When NiAl [Pm-3m] (uniaxial strain ε<sub>zz</sub>, z ⊥ (111), ε<sub>xx</sub> = ε<sub>yy</sub> = ε<sub>xy</sub> = 0) is calculated with r2SCAN meta-GGA, the longitudinal stiffness coefficient in the linear elastic regime is 355 GPa.
We ran r2SCAN meta-GGA on GaN [P6<sub>3</sub>mc] (B4 structure, uniaxial strain ε<sub>zz</sub> with z ⊥ (11-20), ε<sub>xx</sub> = ε<sub>yy</sub> = 0) and found that its longitudinal stiffness coefficient in the linear elastic regime is 358 GPa.
We ran r2SCAN meta-GGA on Ru [P6<sub>3</sub>/mmc] (uniaxial strain ε<sub>zz</sub>, z ⊥ (0001), ε<sub>xx</sub> = ε<sub>yy</sub> = ε<sub>xy</sub> = 0) and found that its longitudinal stiffness coefficient in the linear elastic regime is 683 GPa.
When SiO2 [P3121] (α-quartz structure, in uniaxial strain normal to (0001), lateral lattice held) is calculated with r2SCAN meta-GGA, the longitudinal stiffness coefficient in the linear elastic regime is 107 GPa.